DFT results

crystal, symmetry, theory, result, expt.
CuHgBeAlTe4, I-4, DFT (r2SCAN), mass density 6.03 g cm⁻³; E_hull (compound itself excluded from the hull) 29 meV/atom; E_coh per atom 2.95 eV/atom, -
RuB2, R-3m, DFT (r2SCAN), mass density 7.64 g cm⁻³; E_hull (compound itself excluded from the hull) 87 meV/atom; E_coh per atom 6.45 eV/atom; total density of states (TDOS) at EF 0.51 per eV per atom, RuB2 (Pmmn): density 7.567 g/cm³ (X-ray)
MnIrGa₂, No. 139, DFT (r2SCAN), mass density 11.41 g cm⁻³; E_hull (compound itself excluded from the hull) 67 meV/atom; E_coh per atom 4.39 eV/atom; total density of states (TDOS) at EF 0.40 per eV per atom, -
BaAc₉ON₈H, No. 83, DFT (r2SCAN), mass density 9.12 g cm⁻³; E_hull (compound itself excluded from the hull) 34 meV/atom; E_coh per atom 5.22 eV/atom; total density of states (TDOS) at EF 0.22 per eV per atom, -
V₆N₇, No. 187, DFT (r2SCAN), mass density 6.08 g cm⁻³; E_hull (compound itself excluded from the hull) 81 meV/atom; E_coh per atom 5.91 eV/atom; total density of states (TDOS) at EF 0.35 per eV per atom, -
Th₄Ge₃Bi, No. 221, r2SCAN+rVV10, mass density 9.51 g cm⁻³; E_coh per atom 5.85 eV/atom; total density of states (TDOS) at EF 0.36 per eV per atom, -
LiZn₂Be₂AlS₆, No. 33, DFT (r2SCAN), mass density 2.94 g cm⁻³; E_hull (compound itself excluded from the hull) 23 meV/atom; E_coh per atom 3.99 eV/atom, -
2H delafossite cuprous chromite, -, r2SCAN+U, mass density 5.60 g cm⁻³; E_hull (compound itself excluded from the hull) -59 meV/atom, -
Y₃Zr₂Pt₃, No. 193, DFT (r2SCAN), mass density 9.63 g cm⁻³; E_hull (compound itself excluded from the hull) 52 meV/atom; E_coh per atom 6.11 eV/atom; total density of states (TDOS) at EF 1.04 per eV per atom, -
vanadium diboride, No. 12, DFT (r2SCAN), mass density 5.08 g cm⁻³; E_hull (compound itself excluded from the hull) 71 meV/atom; E_coh per atom 6.39 eV/atom; total density of states (TDOS) at EF 0.39 per eV per atom, "VB2 (P6/mmm): cohesive energy 438.2 kcal/mol (derived from formation enthalpy at 298 K); VB2 (hexagonal, P6/mmm): density 5.1 g/cm³ (theoretical density)"
YHf2VO8, I-42m, DFT (r2SCAN), mass density 7.47 g cm⁻³; E_hull (compound itself excluded from the hull) 76 meV/atom; E_coh per atom 7.16 eV/atom, -
zinc-blende lanthanum nitride, -, DFT (r2SCAN), mass density 5.77 g cm⁻³; E_coh per atom 5.80 eV/atom, "LaN (Fm-3m): density 6.813 g/cm³ (X-ray), cohesive energy 6.26 eV per atom"